HfSe₂ [Pca2₁, #29] by SCAN+rVV10 -> volume per atom 22.4 Å3/atom